Computed values

Crystal & Symmetry & Theory & Volume [Å³/atom] \\
\hline
Ag1 S4 Y5 & C2/m & DFT (r2SCAN) & 22 \\
Ti2PdN & P63/mmc & PET-MAD-S 1.6 (machine-learned potential) & 13 \\
Ag1 Co5 Ti4 & P4/mmm & SevenNet-l3i5 (machine-learned potential) & 13 \\
MgPbTeSe & P-1 & hybrid DFT (HSE06) & 27 \\
S2 Sr2 Te2 Zr1 & I4/mmm & PET-OMat-S+D3(BJ) (machine-learned potential) & 29 \\
Ba1 Ga1 Pd2 & P6$_3$/mmc & DFT-PBEsol & 23 \\
Hf1 Si2 Ta2 & P4/mbm & DFT-PBEsol & 16 \\
Fe5Co4 & I4/mmm & DFT (r2SCAN) & 11 \\